Calculations on Sn4Ge7Si [P3m1] with GFN1-xTB (tight binding) yield a bulk modulus B of 65 GPa.

With r2SCAN+rVV10, we obtain for tetragonal Bi2Pd (remark: doubtful: it includes the strain energy of another functional's geometry) an E − E(C2/m) of 43.07 meV atom⁻¹.

Calculations on Mn2FeTe3 [R-3c] ((0001) plane strained biaxially by -1.5%) with PBEsol yield a magnetic moment of 1.25 μ_B/atom.

Calculations on Th2Ag [I4/mcm] with SevenNet-l3i5 (machine-learned potential) yield an enthalpy of formation of -0.07 eV atom⁻¹.

With PBE, we obtain for Fe2O3 [R-3c] (+2% axial strain in the [11-20] direction) a D(E) averaged from about 0.2 eV below to about 0.2 eV above E_F of 0.713 states/eV per atom, a degree of spin polarisation around E_F of -97.47 %, a largest on-site spin moment of 0.945 μ_B, an energy difference ΔE with respect to the unstrained lattice of 0.285 meV atom⁻¹ and a uniaxial tensile stress (negative in compression) of 2.910 GPa. In experiments on unstrained Fe2O3 (α, R-3c), the ordered moment is 4.9 μB (for Fe, 4.2 K).

With SevenNet-0 (machine-learned potential), we obtain for BaSrDyTaO6 [F-43m] an enthalpy of formation of -3.19 eV atom⁻¹.

With PBE, we obtain for GeWO5 [I4mm] an atomic volume of 16.4 A^3/atom.

Calculations on SnGeS2Te2 [Pm] with PBE+D3(BJ) yield an atomic volume of 25.0 A^3/atom.

With LDA, we obtain for Fe [Fm-3m] (remark: doubtful) a stiffness matrix element C44 of 284.9 GPa, a Poisson's ratio (Voigt–Reuss–Hill average) of 0.253, an isotropic aggregate V_P of 8.061 km/s, an isotropic aggregate V_S of 4.634 km/s and a Debye temperature from elastic constants of 719.5 K. Experiment gives Fe (Im-3m) a Poisson's ratio of 0.291 (treated as isotropic solid), a longitudinal speed of sound of 5960 m/s and a Debye temperature of 467 K (bulk Fe, approximate value). Experiment gives Fe (α, Im-3m) a transverse speed of sound of 3.24 km/s (298 K).

With PBE, we obtain for TiWCN [R3m] (at 12 GPa) a D(E) averaged from about 0.2 eV below to about 0.2 eV above E_F of 0.328 states/eV per atom and an avg. Fermi velocity v_F of 6.365 10⁵ m/s.

Calculations on Zn2InAlO5 [P63/mmc] ((0001) plane strained biaxially by +1%) with r2SCAN yield a perpendicular strain ε_⊥ along the (0001) normal of -0.825 %.

Calculations on ordered CdS0.5Se0.5 [P3m1] with PBE (remark: without LO-TO splitting) yield a top zone-centre optical mode of 276 1/cm.

Calculations on ordered Si0.5Ge0.5 [Pmma] ((100) plane strained biaxially by +1.2%) with GFN1-xTB (tight binding) yield an energy difference ΔE with respect to the unstrained lattice of 3.076 meV atom⁻¹ and an average in-plane normal stress (+ tensile, − compressive) of 1.752 GPa.

Calculations on Cd3BN3 [P4/mmm] (+2% axial strain in the [100] direction) with WC yield a D(E) averaged from about 0.2 eV below to about 0.2 eV above E_F of 0.086 states/eV per atom, an energy difference ΔE with respect to the unstrained lattice of 2.430 meV atom⁻¹ and a uniaxial tensile stress (negative in compression) of 3.004 GPa.

With PBEsol, we obtain for W2GeSi3 [Amm2] a maximum first-shell Si–neighbour separation r_max of 2.697 Å.

Calculations on a sheet of TaSSe (+1% biaxial strain in its plane) with PBEsol (remark: doubtful) yield an E_vac − E_F of 5.78 eV.